Calculations on Mg6Al2N (Fm-3m) with DFT-HSE06 yield a formation energy of -0.15 eV atom⁻¹.